First-principles data

We ran PBEsol on Ge5Si10C in P3m1 (-1% biaxial strain in the (0001) plane) and found that its volume is 19 Å³ per atom.